DFT results

| Formula | Case | Theory | Remark | Result |
|---|---|---|---|---|
| W (110), bare | reaction Ru(tmm)(CO)3 → C7H5O3Ru* + H* (by C-H scission; Ru(tmm)(CO)3 = tricarbonyl(trimethylenemethane)ruthenium) at a full inhibitor layer of butanethiol (bound by BuSH → C4H9S* + ½ H2; 6.1 per nm²), less one molecule per cell,, 10 Pa gas pressure, 1.48 nm² cell | transition-state theory on r²SCAN+rVV10 | not checked against measurements; assumes that the H is carried off; the reference layer relaxed to a lower form; with estimated vibrations | log10 of the site-normalised net rate (s⁻¹) at 150 °C, parallel reactions not considered -14.3; log10 of the site-normalised net rate (s⁻¹) at 250 °C, parallel reactions not considered -12.2; log10 of the site-normalised net rate (s⁻¹) at 350 °C, parallel reactions not considered -10.7 |
| a-HfO₂ slab with 6.7 surface OH per nm² | reaction O-H* + HfCl4 → O-HfCl3* + HCl at a full inhibitor layer of p-toluidine (bound by toluidine + OH* → C7H8N* + H2O; 4.2 per nm²), 10 Pa gas pressure, 1.19 nm² cell | transition-state theory on r²SCAN+rVV10 | not checked against measurements; an unconfirmed saddle; one patch of a glass that a learned potential made; other bonds change too; with estimated vibrations | log10 of the site-normalised net rate (s⁻¹) at 150 °C, parallel reactions not considered -17.0; log10 of the site-normalised net rate (s⁻¹) at 250 °C, parallel reactions not considered -14.0; log10 of the site-normalised net rate (s⁻¹) at 350 °C, parallel reactions not considered -11.9 |
| Cu (111), bare | reaction [C6H6N]* + TiBr4 → Br* + [C6H6N]TiBr3 at a full inhibitor layer of aniline (bound by aniline → C6H6N* + ½ H2; 5.4 per nm²), 10 Pa gas pressure, 1.48 nm² cell | transition-state theory on optB88-vdW//r²SCAN+rVV10 | not checked against measurements; a lower path may exist; from a constrained structure, not a true saddle; the final products' energy is unknown; with estimated vibrations | log10 of the site-normalised net rate (s⁻¹) at 250 °C, parallel reactions not considered -54.4; log10 of the site-normalised net rate (s⁻¹) at 400 °C, parallel reactions not considered -42.3; log10 of the site-normalised net rate (s⁻¹) at 550 °C, parallel reactions not considered -34.6 |
| methylated amorphous SiO₂ as a model for SiOCH, with 2.8 Si–CH₃ nm⁻² and 1.4 OH nm⁻² | reaction O-[C3H9Si]* + Cu(dmap)2 → O-Cu(dmap)* + [C3H9Si]dmap (Cu(dmap)2 = bis(1-dimethylamino-2-propoxo)copper) at a full inhibitor layer of (dimethylamino)trimethylsilane (bound by SiMe3(NMe2) + H* → SiC3H9* + C2H7N; 0.7 per nm²), 10 Pa gas pressure, 1.45 nm² cell | transition-state theory on optB88-vdW//r²SCAN+rVV10 | not checked against measurements; one patch of a glass that a learned potential made; the slab may have a lower form; with estimated vibrations | log10 of the site-normalised net rate (s⁻¹) at 150 °C, parallel reactions not considered -7.8; log10 of the site-normalised net rate (s⁻¹) at 250 °C, parallel reactions not considered -6.9; log10 of the site-normalised net rate (s⁻¹) at 350 °C, parallel reactions not considered -6.2 |
| Ru (0001), bare | reaction [C4H9S]* + Ru(acac)2(CO)2 → [C4H9S]Ru(acac)2(CO)* + CO (Ru(acac)2(CO)2 = bis(acetylacetonato)dicarbonylruthenium) at a full inhibitor layer of butanethiol (bound by BuSH → C4H9S* + ½ H2; 5.7 per nm²), 10 Pa gas pressure, 1.57 nm² cell | transition-state theory on r²SCAN+rVV10 | not checked against measurements; from a constrained structure, not a true saddle; the final products' energy is unknown; with estimated vibrations | log10 of the site-normalised net rate (s⁻¹) at 150 °C, parallel reactions not considered -88.4; log10 of the site-normalised net rate (s⁻¹) at 250 °C, parallel reactions not considered -72.2; log10 of the site-normalised net rate (s⁻¹) at 350 °C, parallel reactions not considered -61.1 |
| clean (100)-oriented TiN surface | reaction [C4H9S]* + SiH3(NSi2H6) → NSi2H6* + [C4H9S]SiH3 at a full inhibitor layer of butanethiol (bound by BuSH → C4H9S* + ½ H2; 5.6 per nm²), less one molecule per cell,, 10 Pa gas pressure, 1.78 nm² cell | transition-state theory on rev-vdW-DF2//r²SCAN+rVV10 | not checked against measurements; a higher saddle may lie on the way; an unconfirmed saddle; its electronic state is in doubt; other bonds change too; the reference layer relaxed to a lower form; with estimated vibrations | log10 of the site-normalised net rate (s⁻¹) at 150 °C, parallel reactions not considered -24.2; log10 of the site-normalised net rate (s⁻¹) at 250 °C, parallel reactions not considered -20.2; log10 of the site-normalised net rate (s⁻¹) at 350 °C, parallel reactions not considered -17.5 |